Within r²SCAN, Nb5Pb in Cmmm is found to have an atomic volume of 19 Å^3/atom.